crystal, system, functional, remark, result
"TiN (100), bare", "reaction [CH3O3S]* + Ru(tmm)(CO)3 → [CH3O3S]Ru(tmm)(CO)2* + CO (Ru(tmm)(CO)3 = tricarbonyl(trimethylenemethane)ruthenium) at a full inhibitor layer of methanesulfonic acid (bound by MeSO3H → CH3SO3* + ½ H2; 5.6 per nm²), surface cell area 1.78 nm², p = 10 Pa", transition-state theory on r²SCAN+rVV10, not checked against measurements; its electronic state is in doubt; with estimated vibrations, "base-10 logarithm of the per-site net rate in s⁻¹ at 150 °C, assuming no competing reactions -20.0; base-10 logarithm of the per-site net rate in s⁻¹ at 250 °C, assuming no competing reactions -16.7; base-10 logarithm of the per-site net rate in s⁻¹ at 350 °C, assuming no competing reactions -14.4"
amorphous HfO2 with 6.7 F per nm², "reaction F* + HfCl4 → Cl* + HfFCl3 at a full inhibitor layer of aniline (bound by aniline → aniline*; 3.3 per nm²), less one molecule per cell,, 1.19 nm² cell, gas at 10 Pa", transition-state theory on optB88-vdW//r²SCAN+rVV10, not checked against measurements; one patch of a glass that a learned potential made; the slab has a lower form; with estimated vibrations, "base-10 logarithm of the per-site net rate in s⁻¹ at 150 °C, assuming no competing reactions 4.2; base-10 logarithm of the per-site net rate in s⁻¹ at 250 °C, assuming no competing reactions 4.1; base-10 logarithm of the per-site net rate in s⁻¹ at 350 °C, assuming no competing reactions 4.1"
Si0.5Ge0.5(100)(2×1) at 1 ML H coverage (one H on each dimer atom), "reaction MoO2Cl2 → MoO2Cl2* (in which the surface's Ge-Si bond parts), surface cell area 1.22 nm², p = 10 Pa", transition-state theory on HSE06-D3(BJ)//r²SCAN+rVV10, "r2SCAN+rVV10 missed its lab check on sticking probabilities; a spin crossing wasn't calculated; a structure isn't fully relaxed; one random arrangement of the alloy; the product can fall back, so it assumes a further step that takes 1 s; with estimated vibrations", "base-10 logarithm of the per-site net rate in s⁻¹ at 150 °C, assuming no competing reactions -4.9; base-10 logarithm of the per-site net rate in s⁻¹ at 250 °C, assuming no competing reactions -4.0; base-10 logarithm of the per-site net rate in s⁻¹ at 350 °C, assuming no competing reactions -3.5; base-10 logarithm of the per-site net rate in s⁻¹ at 450 °C, assuming no competing reactions -4.5"
"β-Si3N4(0001) with 6.0 OH and 6.0 NH per nm², carrying the product of O-H* + Mo(NtBu)2(NMe2)2 → O-Mo(NtBu)2(NMe2)* + HNMe2", "reaction Mo(NtBu)2(NMe2)* + H2 → MoH(NtBu)(NHtBu)(NMe2)*, surface cell area 1.50 nm², p = 10 Pa", transition-state theory on optB88-vdW//r²SCAN+rVV10, "not checked against measurements; a lower path may exist; the precursor's own reaction is doubtful; the product can fall back, so it assumes a further step that takes 1 s; the slab has a lower form; with estimated vibrations", "base-10 logarithm of the per-site net rate in s⁻¹ at 150 °C, assuming no competing reactions -15.7; base-10 logarithm of the per-site net rate in s⁻¹ at 250 °C, assuming no competing reactions -13.6; base-10 logarithm of the per-site net rate in s⁻¹ at 350 °C, assuming no competing reactions -13.3; base-10 logarithm of the per-site net rate in s⁻¹ at 450 °C, assuming no competing reactions -13.1"
"disordered RuO2 layer on Ru(0001), with 3.8 OH per nm² (a model of ruthenium's native oxide)", "reaction O-H* + Ti(NMe2)4 → O-Ti(NMe2)3* + HNMe2 (Ti(NMe2)4 = tetrakis(dimethylamido)titanium), 1.57 nm² cell, gas at 10 Pa", transition-state theory on r²SCAN+rVV10, this method missed its lab check on sticking probabilities; a structure isn't fully relaxed; includes a change of the surface's moments; includes a rearrangement of the surface; its electronic state is in doubt; one patch of a glass that a learned potential made, "base-10 logarithm of the per-site net rate in s⁻¹ at 150 °C, assuming no competing reactions 4.2; base-10 logarithm of the per-site net rate in s⁻¹ at 250 °C, assuming no competing reactions 4.2; base-10 logarithm of the per-site net rate in s⁻¹ at 350 °C, assuming no competing reactions 4.1; base-10 logarithm of the per-site net rate in s⁻¹ at 450 °C, assuming no competing reactions 4.1"
"ZnO(0001) (wurtzite, hydroxylated, bridging OH 5.6/nm²)", "reaction O-H* + Hf(NMe2)4 → O-Hf(NMe2)3* + HNMe2 (Hf(NMe2)4 = tetrakis(dimethylamido)hafnium) at a full inhibitor layer of aniline (bound by aniline + OH* → C6H6N* + H2O; 4.9 per nm²), surface cell area 1.44 nm², p = 10 Pa", transition-state theory on HSE06-D3(BJ)//r²SCAN+rVV10, "not checked against measurements; from a constrained structure, not a true saddle; its electronic state is in doubt; the final products' energy is unknown; the polar slab has an unscreened field; with estimated vibrations", "base-10 logarithm of the per-site net rate in s⁻¹ at 150 °C, assuming no competing reactions -85.0; base-10 logarithm of the per-site net rate in s⁻¹ at 250 °C, assuming no competing reactions -70.2; base-10 logarithm of the per-site net rate in s⁻¹ at 350 °C, assuming no competing reactions -60.2"
"amorphous MoO3, OH coverage 4.1 nm⁻² (native MoOx model)", "reaction C4H10O3P* + H2 → BuPO3H2 + H* at a full inhibitor layer of butylphosphonic acid (bound by BuPO3H2 + OH* → PC4H10O3* + H2O; 3.4 per nm²), surface cell area 1.46 nm², p = 10 Pa", transition-state theory on rev-vdW-DF2//r²SCAN+rVV10, "r2SCAN+rVV10 missed its lab check on layers' densities and losses; an upper limit; from a constrained structure, not a true saddle; one patch of a glass that a learned potential made; the reference surface relaxed to a lower form; with estimated vibrations", "base-10 logarithm of the per-site net rate in s⁻¹ at 150 °C, assuming no competing reactions -12.4; base-10 logarithm of the per-site net rate in s⁻¹ at 250 °C, assuming no competing reactions -9.2; base-10 logarithm of the per-site net rate in s⁻¹ at 350 °C, assuming no competing reactions -7.1; base-10 logarithm of the per-site net rate in s⁻¹ at 450 °C, assuming no competing reactions -5.5"
bare Ru(0001), "reaction [C2H5O]* + Ru(PhEt)(Et-chd) → [C2H5O]Ru(PhEt)* + Et-chd (Ru(PhEt)(Et-chd) = (1-ethyl-1,4-cyclohexadiene)(ethylbenzene)ruthenium) at a full inhibitor layer of ethanol (bound by EtOH → C2H5O* + ½ H2; 5.7 per nm²), less one molecule per cell,, 1.57 nm² cell, gas at 10 Pa", transition-state theory on r²SCAN+rVV10, "not checked against measurements; a spectator ligand has slipped on or left its metal; from a constrained structure, not a true saddle; the true top may be higher; with estimated vibrations", "base-10 logarithm of the per-site net rate in s⁻¹ at 350 °C, assuming no competing reactions -19.3"
clean (0001) facet of Co, "reaction [C4H9O3P]H* + MoCl5 → [C4H9O3P]MoCl4* + HCl at a full inhibitor layer of butylphosphonic acid (bound by BuPO3H2 → PC4H10O3* + ½ H2; 5.4 per nm²), surface cell area 1.47 nm², p = 10 Pa", transition-state theory on r²SCAN+rVV10, "not checked against measurements; from a constrained structure, not a true saddle; the adsorbed precursor is ionized, so this holds only at about one per cell; the final products' energy is unknown; with estimated vibrations", "base-10 logarithm of the per-site net rate in s⁻¹ at 250 °C, assuming no competing reactions -33.0; base-10 logarithm of the per-site net rate in s⁻¹ at 400 °C, assuming no competing reactions -25.8; base-10 logarithm of the per-site net rate in s⁻¹ at 550 °C, assuming no competing reactions -21.3"
"wz-CoO(0001) with 5.7 bridging OH nm⁻², as a model of the native oxide on cobalt", "reaction [C4H9O3P]* + HfCl4 → Cl* + [C4H9O3P]HfCl3* at a full inhibitor layer of butylphosphonic acid (bound by BuPO3H2 → PC4H10O3* + H*; 2.8 per nm²), less one molecule per cell,, surface cell area 1.40 nm², p = 10 Pa", transition-state theory on optB88-vdW//r²SCAN+rVV10, "not checked against measurements; from a constrained structure, not a true saddle; the product can fall back, so it assumes a further step that takes 1 s; this method nearly closes the oxide's gap; with estimated vibrations", "base-10 logarithm of the per-site net rate in s⁻¹ at 150 °C, assuming no competing reactions -9.0; base-10 logarithm of the per-site net rate in s⁻¹ at 250 °C, assuming no competing reactions -7.1; base-10 logarithm of the per-site net rate in s⁻¹ at 350 °C, assuming no competing reactions -5.8"
amorphous Al2O3 with 7.2 OH per 100 Å² of surface, "reaction O-H* + SiCl4 → O-SiCl3* + HCl, surface cell area 1.11 nm², p = 10 Pa", transition-state theory on rev-vdW-DF2//r²SCAN+rVV10, "this method missed its lab check on sticking probabilities; a lower path may exist; an adduct forms first, over the path's highest saddle; includes a surface proton's move; one patch of a glass that a learned potential made; other bonds change too; the slab has a lower form", "base-10 logarithm of the per-site net rate in s⁻¹ at 150 °C, assuming no competing reactions 2.8; base-10 logarithm of the per-site net rate in s⁻¹ at 250 °C, assuming no competing reactions 2.2; base-10 logarithm of the per-site net rate in s⁻¹ at 350 °C, assuming no competing reactions 1.8; base-10 logarithm of the per-site net rate in s⁻¹ at 450 °C, assuming no competing reactions 1.5"
clean (110) facet of W, "reaction [C4H9S]* + MoO2Cl2 → Cl* + [C4H9S]MoO2Cl at a full inhibitor layer of butanethiol (bound by BuSH → C4H9S* + ½ H2; 6.1 per nm²), less one molecule per cell,, surface cell area 1.48 nm², p = 10 Pa", transition-state theory on optB88-vdW//r²SCAN+rVV10, "not checked against measurements; from a constrained structure, not a true saddle; the adsorbed precursor is ionized, so this holds only at about one per cell; the reference layer relaxed to a lower form; the top may be a constrained point on the way into the layer; with estimated vibrations", "base-10 logarithm of the per-site net rate in s⁻¹ at 250 °C, assuming no competing reactions -3.1; base-10 logarithm of the per-site net rate in s⁻¹ at 400 °C, assuming no competing reactions -1.2; base-10 logarithm of the per-site net rate in s⁻¹ at 550 °C, assuming no competing reactions 0.0"